Q: What does r²SCAN give for tetragonal AlAg (space group P4mm, #99)?
A: The lattice constant a is 2.866 Å, the lattice constant c is 16.03 Å, the density is 6.800 g/cm³ and the mean distance to the nearest neighbour is 2.818 Å.

Task: estimate the rVV10 result for Sc2O2Se (space group P-3m1).
Answer: volume 14.8 Å³ per atom

Task: estimate the MACE-MPA-0 (machine-learned potential) result for rhombohedral Pb2Sn2SSe3 (space group R3m, #160).
Answer: lowest optical phonon at the zone centre (negative if imaginary) 19.63 cm⁻¹

Task: estimate the HSEsol result for trigonal PSCl (space group P3m1, #156).
Answer: computed band gap 1.63 eV

Q: What does GGA-PBEsol give for tetragonal CuRh2Si (space group P4/mmm, #123)?
A: The volume is 12.5 Å³ per atom.

Task: estimate the r2SCAN+rVV10 result for monoclinic WSnS4 (space group Cm, #8).
Answer: density of states within about 0.2 eV of the Fermi level 0.257 states/eV per atom

Task: estimate the GGA-PBEsol result for ScNiGe (space group P-62m).
Answer: bulk modulus 136 GPa

Task: estimate the GGA-PBEsol result for tetragonal TlNiMg4 (space group I422, #97).
Answer: energy of formation -0.03 eV per atom

Task: estimate the PET-OMAD-S (machine-learned potential) result for cubic AlAgGe (space group F-43m, #216).
Answer: elastic constant C11 78.00 GPa, elastic constant C12 75.99 GPa and elastic constant C44 -13.17 GPa

Task: estimate the LDA result for tetragonal InNiRh2B (space group P4/mmm, #123) (remark: doubtful: the average over energy may be far from the value at the Fermi level itself, and can even change the other way).
Answer: density of states within about 0.2 eV of the Fermi level 0.222 states/eV per atom

Q: What does r²SCAN give for BaCu2As2 (space group P4/nmm) (+3.6% shear strain between [001] and [100])?
A: The lowest optical phonon at the zone centre (negative if imaginary) is 55.72 cm⁻¹.

Task: estimate the r²SCAN result for tetragonal SnMg2GeAs4 (space group I-4, #82).
Answer: hole mass (harmonic mean over directions) 0.205 m_e, shear modulus (Hill average) 27.21 GPa, Young's modulus (Hill average) 70.40 GPa, highest zone-centre vibration of the computed cell 299.5 cm⁻¹, energy of mixing from MgGeAs2 and MgSnAs2 in the I-42d structure 3.863 meV/atom and Poisson's ratio (Hill average) 0.294

Q: What does HSE06 give for orthorhombic Sn2Cs2Br3Cl2I (space group Amm2, #38)?
A: The mean distance from Br to its nearest neighbour is 2.822 Å.

Q: What does GGA-PBEsol give for rhombohedral LaCsSeTe (space group R3m, #160)?
A: The mean electron mass is 0.53 electron masses.

Task: estimate the GGA-PBEsol result for SrGeP2O8 (space group C2/m) (-0.5% uniaxial strain along [010]) (remark: without LO-TO splitting).
Answer: top optical phonon 1181 cm⁻¹

Q: What does SevenNet-0 (machine-learned potential) give for cubic SnAg7 (space group Fm-3m, #225) (+1% (111) biaxial strain)?
A: The lowest optical phonon at the zone centre (negative if imaginary) is 51.87 cm⁻¹.